Computed values

Q: What does r2SCAN+D3(BJ)+SOC give for Cs₂KI₃ in P-3m1?
A: The calculated smallest valence-to-conduction band gap at the same k-point is 4.197 eV.

Task: estimate the SOGGA result for a neutral missing zinc atom in Ir₂Zn₂B in P4/mbm (40-atom cell).
Answer: near-Fermi-level density of states (DOS, window half-width ≈ 0.4 eV) 0.341 states/eV per atom